Computed values

At the r2SCAN level, zinc-blende Cd$_{0.75}$Hg$_{0.25}$Te as a random alloy shows an average net Bader charge of Cd of 0.61 e, an average net Bader charge of Hg of 0.20 e and an average net Bader charge of Te of -0.51 e.